{"compound": "gaseous InHF", "system": "name: fluorohydridoindium", "method": "binary-encounter-Bethe (BEB) theory on G0W0 levels//ωB97X-D3(BJ)", "remark": "this method missed its lab check", "peak electron-impact total ionization cross section (TICS) [Å²]": 5.99}
{"compound": "gaseous CHF2CHF", "system": "name: 1,2,2-trifluoroethyl radical", "method": "binary-encounter-Bethe (BEB) theory on G0W0 levels//ωB97X-D3(BJ)", "remark": "this method missed its lab check", "peak electron-impact total ionization cross section (TICS) [Å²]": 7.58}